r2SCAN run on Sr6PbGeO2 (R32), (10-14) surface (remark: on (10−14), with the saddle 0.57 eV below the gas) finished: barrier to splitting gaseous NH3 in r2SCAN = 0.00 eV